Simulation summary

When TiFeP in Pnma is calculated with r²SCAN, the mean Bader charge (Ti) is 1.39 e, the mean Bader charge (Fe) is 0.10 e and the mean Bader charge (P) is -1.49 e.
When Co4Au2Si7 in C2/m is calculated with r²SCAN, the mean Bader charge (Co) is -0.82 e, the mean Bader charge (Au) is -0.49 e and the mean Bader charge (Si) is 0.61 e.
We ran r²SCAN on ZrIn2Al in P4/mmm and found that its mean Bader charge (Zr) is 1.07 e, its mean Bader charge (In) is -0.47 e and its mean Bader charge (Al) is -0.12 e.
When Hf3Ni2PtZn3 in P-62m is calculated with r²SCAN, the mean Bader charge (Hf) is 1.63 e, the mean Bader charge (Ni) is -1.40 e, the mean Bader charge (Pt) is -1.48 e and the mean Bader charge (Zn) is -0.20 e.
We ran r²SCAN on Ti3Mn2Co in P4/mmm and found that its mean Bader charge (Ti) is 1.20 e, its mean Bader charge (Mn) is -1.14 e and its mean Bader charge (Co) is -1.30 e.
When MgCr2O2(PO4)2 in P1 is calculated with r2SCAN+U, the mean Bader charge (Mg) is 1.78 e, the mean Bader charge (Cr) is 2.14 e, the mean Bader charge (P) is 3.89 e and the mean Bader charge (O) is -1.38 e.
When LiTcF5 in C2/c is calculated with r²SCAN, the mean Bader charge (Li) is 0.92 e, the mean Bader charge (Tc) is 2.45 e and the mean Bader charge (F) is -0.68 e.
When Sc3Ni3Zn in Cmcm is calculated with r²SCAN, the mean Bader charge (Sc) is 1.48 e, the mean Bader charge (Ni) is -1.33 e and the mean Bader charge (Zn) is -0.44 e.
We ran r²SCAN on Ni8AlGe2 in Immm and found that its mean Bader charge (Ni) is -0.29 e, its mean Bader charge (Al) is 2.01 e and its mean Bader charge (Ge) is 0.13 e.
We ran r2SCAN+U on chiolite-type Na5Fe3F14 in P4/mnc and found that its mean Bader charge (Na) is 0.92 e, its mean Bader charge (Fe) is 2.14 e and its mean Bader charge (F) is -0.79 e.
We ran r2SCAN+rVV10 on Cs2Sr2USe6 in C2/m and found that its mean Bader charge (Cs) is 0.80 e, its mean Bader charge (Sr) is 1.50 e, its mean Bader charge (U) is 2.03 e and its mean Bader charge (Se) is -1.10 e.
When YMn2S4 in P-1 is calculated with r²SCAN, the mean Bader charge (Y) is 2.03 e, the mean Bader charge (Mn) is 1.31 e and the mean Bader charge (S) is -1.16 e.
We ran r²SCAN on Ta2V3Sn in P63/mmc and found that its mean Bader charge (Ta) is 0.38 e, its mean Bader charge (V) is 0.12 e and its mean Bader charge (Sn) is -1.12 e.
We ran r²SCAN on La4Ni3C5 in C2/m and found that its mean Bader charge (La) is 1.47 e, its mean Bader charge (Ni) is -0.16 e and its mean Bader charge (C) is -1.08 e.
We ran r²SCAN on ZrRhPdAl in I-4m2 and found that its mean Bader charge (Zr) is 1.65 e, its mean Bader charge (Rh) is -1.55 e, its mean Bader charge (Pd) is -1.25 e and its mean Bader charge (Al) is 1.15 e.
When Mg4Ir2Au in I4/mmm is calculated with r²SCAN, the mean Bader charge (Mg) is 1.58 e, the mean Bader charge (Ir) is -2.32 e and the mean Bader charge (Au) is -1.68 e.
When Na2Nb2MoS6 in R32 is calculated with r²SCAN, the mean Bader charge (Na) is 0.86 e, the mean Bader charge (Nb) is 1.64 e, the mean Bader charge (Mo) is 1.17 e and the mean Bader charge (S) is -1.03 e.
When Ti2Ni3Si in P63/mmc is calculated with r²SCAN, the mean Bader charge (Ti) is 1.34 e, the mean Bader charge (Ni) is -0.79 e and the mean Bader charge (Si) is -0.32 e.
We ran r2SCAN+rVV10 on C15H20O3 in P-1 and found that its mean Bader charge (C) is 0.16 e, its mean Bader charge (H) is 0.06 e and its mean Bader charge (O) is -1.19 e.
We ran r²SCAN on Zr2Be2Zn in Cmmm and found that its mean Bader charge (Zr) is 1.18 e and its mean Bader charge (Zn) is -1.15 e.
When La4Zn2Al in R-3m is calculated with r²SCAN, the mean Bader charge (La) is 0.92 e, the mean Bader charge (Zn) is -1.33 e and the mean Bader charge (Al) is -1.03 e.
We ran r²SCAN on IrZn4Ga in C2/c and found that its mean Bader charge (Ir) is -1.17 e, its mean Bader charge (Zn) is 0.22 e and its mean Bader charge (Ga) is 0.29 e.
We ran r²SCAN on BaY2ZnS5 in I4/mcm and found that its mean Bader charge (Ba) is 1.53 e, its mean Bader charge (Y) is 2.03 e, its mean Bader charge (Zn) is 0.94 e and its mean Bader charge (S) is -1.31 e.
We ran r2SCAN+U on CaTiMo(PO4)3 in R3c and found that its mean Bader charge (Ca) is 1.69 e, its mean Bader charge (Ti) is 2.49 e, its mean Bader charge (Mo) is 2.15 e, its mean Bader charge (P) is 3.90 e and its mean Bader charge (O) is -1.50 e.
We ran r²SCAN on Hf2TiAs3 in P-3m1 and found that its mean Bader charge (Hf) is 1.75 e, its mean Bader charge (Ti) is 1.43 e and its mean Bader charge (As) is -1.64 e.
When NaCaPaO4 in Imma is calculated with r²SCAN, the mean Bader charge (Na) is 0.89 e, the mean Bader charge (Ca) is 1.57 e, the mean Bader charge (Pa) is 2.87 e and the mean Bader charge (O) is -1.33 e.
We ran r2SCAN+rVV10 on Ba4Te3Br2 in C2/m and found that its mean Bader charge (Ba) is 1.46 e, its mean Bader charge (Te) is -1.40 e and its mean Bader charge (Br) is -0.81 e.
We ran r²SCAN on LaScAu in P4/nmm and found that its mean Bader charge (La) is 1.16 e, its mean Bader charge (Sc) is 1.49 e and its mean Bader charge (Au) is -2.65 e.
When RuPd3Pt4 in I4/mmm is calculated with r²SCAN, the mean Bader charge (Ru) is 0.57 e, the mean Bader charge (Pd) is 0.09 e and the mean Bader charge (Pt) is -0.21 e.
We ran r²SCAN on Sc3Zr2TaN6 in C2/m and found that its mean Bader charge (Sc) is 1.79 e, its mean Bader charge (Zr) is 2.05 e, its mean Bader charge (Ta) is 2.11 e and its mean Bader charge (N) is -1.93 e.
When ScCuAg in P4/nmm is calculated with r²SCAN, the mean Bader charge (Sc) is 1.55 e, the mean Bader charge (Cu) is -0.79 e and the mean Bader charge (Ag) is -0.76 e.
We ran r2SCAN+U+rVV10 on manganese(II) fluorosulfate (MnS2O6F2) in P-3 and found that its mean Bader charge (Mn) is 1.67 e, its mean Bader charge (S) is 4.11 e, its mean Bader charge (O) is -1.41 e and its mean Bader charge (F) is -0.72 e.